Computed values

## F-43m GaAs(110) contacted by Pm-3m NiAl(110)
r²SCAN+rVV10 with HSE06 band edges results
remark: this method failed a lab check: a barrier's change between two metals on one substrate
electron injection barrier: 0.633 eV
hole injection barrier: 0.672 eV
experiment: NiAl on GaAs: Schottky barrier for electrons 0.73 eV (n-type)

## Pnma CaH2(001) on F-43m InP(100)
r²SCAN+rVV10 with HSE06 band edges results
valence band offset Ev(CaH2) − Ev(InP): -1.66 eV
conduction band offset Ec(CaH2) − Ec(InP): 1.09 eV

## R3m RbIO3(11-20)/I-42d CuGaS2(110) interface
r²SCAN+rVV10 with HSE06 band edges results
valence band offset Ev(RbIO3) − Ev(CuGaS2): -2.14 eV
conduction band offset Ec(RbIO3) − Ec(CuGaS2): -0.736 eV

## Li-terminated LiAlO2(101) (γ-LiAlO2 type)–Al(001) interface
r²SCAN+rVV10 with HSE06 band edges results
electron injection barrier: 2.68 eV

## SrIn2P2 [P63/mmc]
r²SCAN+rVV10 results
ΔHf: -0.8 eV per atom

## Fm-3m Au(111) on Pnnm CaCl2(100)
r²SCAN+rVV10 results
shortest nearest-neighbor distance across the interface: 2.62 Å
interface dipole barrier: -0.780 eV

## P4/nmm SnO(001)/Cmc2_1 Bi2GeO5(100) interface
r²SCAN+rVV10 with HSE06 band edges results
valence band offset Ev(SnO) − Ev(Bi2GeO5): 3.24 eV
conduction band offset Ec(SnO) − Ec(Bi2GeO5): -0.0456 eV

## F-43m AlP(110) grown on Fm-3m LiH(100)
r²SCAN+rVV10 results
W_sep: 0.771 J/m²
shortest nearest-neighbor distance across the interface: 1.69 Å
interface dipole barrier: 2.15 eV

## LaGe on SiGe(110)
r²SCAN results
specific interface energy γi: 0.565 J/m²

## R-3m LiCoO2(10-14)/I-4 ZnIn2Te4(100) interface
r²SCAN+rVV10 with HSE06 band edges results
valence band offset Ev(LiCoO2) − Ev(ZnIn2Te4): -0.454 eV
conduction band offset Ec(LiCoO2) − Ec(ZnIn2Te4): 2.35 eV

## R-3m As(0001) grown on I4/mcm Fe2B(101)
r²SCAN+rVV10 results
W_sep: 1.52 J/m²
shortest nearest-neighbor distance across the interface: 2.10 Å
contact potential difference Φ(As) − Φ(Fe2B): 0.192 eV

## F-43m BN(110) contacted by Immm V3B4(001)
r²SCAN+rVV10 with HSE06 band edges results
remark: this method failed a lab check: a barrier's change between two metals on one substrate
electron injection barrier: 3.07 eV
hole injection barrier: 2.72 eV

## P6/mmm FeSn(20-21) grown on Fm-3m Cu(100), coincidence cell 3
r²SCAN+rVV10 results
W_sep: 2.66 J/m²
shortest nearest-neighbor distance across the interface: 2.52 Å
contact potential difference Φ(FeSn) − Φ(Cu): -0.349 eV

## Fm-3m YP(100) grown on P4/nmm Bi2OS2(001)
r²SCAN+rVV10 results
remark: this method failed a lab check: work of separation
W_sep: 1.14 J/m²

## 2D heterostructure Mo0.25W0.75Se2/MoTe2
r²SCAN+rVV10 with HSE06 band edges results
remark: this method failed a lab check: barrier for holes
valence band offset Ev(MoTe2) − Ev(Mo0.25W0.75Se2): 0.257 eV

## Fm-3m Pt(110) on Pmn21 Ag3PSe4(010)
r²SCAN+rVV10 results
remark: this method failed a lab check: work of separation
W_sep: 1.94 J/m²

## Y2Mo3Si4 [P2_1/c]
r²SCAN results
G: 105 GPa
Young modulus: 260 GPa

## Pm-3m LuMg(100) grown on P6_3/m Si3N4(10-10)
r²SCAN+rVV10 results
shortest nearest-neighbor distance across the interface: 2.16 Å
interface dipole barrier: -1.54 eV

## Pnma YCuS2(100) contacted by Immm V3B4(001)
r²SCAN+rVV10 with HSE06 band edges results
remark: this method failed a lab check: a barrier's change between two metals on one substrate
electron injection barrier: 0.891 eV
hole injection barrier: 1.76 eV

## 2D heterostructure WSSe/MgAl2Se4
r²SCAN+rVV10 results
binding energy per unit area: 14.3 meV/Å²
d_interlayer: 3.56 Å
interfacial dipole step ΔV: 0.0639 eV

## HfN on ZnSe(110)
r²SCAN results
specific interface energy γi: 0.869 J/m²

## I-4 BPO4(100) grown on P3_121 BiPO4(10-10)
r²SCAN+rVV10 results
shortest nearest-neighbor distance across the interface: 1.44 Å

## SrF2(111) (fluorite type)–NiAl(110) interface
r²SCAN+rVV10 results
vertical distance across the interface: 2.17 Å

## I4/mcm Ba3TiS5(001) contacted by Im-3m Ta(110)
r²SCAN+rVV10 with HSE06 band edges results
remark: this method failed a lab check: a barrier's change between two metals on one substrate
electron injection barrier: 0.486 eV
hole injection barrier: 1.72 eV

## Fm-3m Cu(100) on P-43m Cu3VSe4(100)
r²SCAN+rVV10 with HSE06 band edges results
remark: this method failed a lab check: a barrier's change between two metals on one substrate
electron injection barrier: 0.473 eV
hole injection barrier: 1.22 eV

## I-4 ZnIn2Te4(100)/F-43m InP(100) interface, coincidence cell 2
r²SCAN+rVV10 with HSE06 band edges results
valence band offset Ev(ZnIn2Te4) − Ev(InP): 0.398 eV
conduction band offset Ec(ZnIn2Te4) − Ec(InP): 0.463 eV

## P-3m1 PtSe2(0001) grown on C2/c Ta2O5(110), coincidence cell 3
r²SCAN+rVV10 results
remark: this method failed a lab check: work of separation
W_sep: 0.469 J/m²

## Cmcm CaSO4(001)/F-43m GaP(110) interface
r²SCAN+rVV10 with HSE06 band edges results
valence band offset Ev(CaSO4) − Ev(GaP): -2.94 eV
conduction band offset Ec(CaSO4) − Ec(GaP): 3.06 eV

## P-43n Ag3PO4(110) on P63/m Ba4Ta2O9(10-10)
r²SCAN+rVV10 results
W_sep: 0.810 J/m²
shortest nearest-neighbor distance across the interface: 2.02 Å
interface dipole barrier: 1.62 eV

## Im-3m Li(100) grown on I4_1md TaAs(001)
r²SCAN+rVV10 results
shortest nearest-neighbor distance across the interface: 2.51 Å
contact potential difference Φ(Li) − Φ(TaAs): -1.20 eV

## I4/mmm TaNi2(001) grown on R-3m AgScO2(01-12)
r²SCAN+rVV10 results
shortest nearest-neighbor distance across the interface: 2.02 Å
interface dipole barrier: 1.55 eV

## interface of Ge0.875Sn0.125 with Si0.1875Ge0.8125, (001) orientation, at the in-plane lattice constant of Si0.5Ge0.5
HSE06 + SOC results
conduction band offset Ec(Si0.1875Ge0.8125) − Ec(Ge0.875Sn0.125): 0.0656 eV
valence band offset Ev(Ge0.875Sn0.125) − Ev(Si0.1875Ge0.8125): 0.453 eV
theoretical energy gap of Si0.1875Ge0.8125: 0.812 eV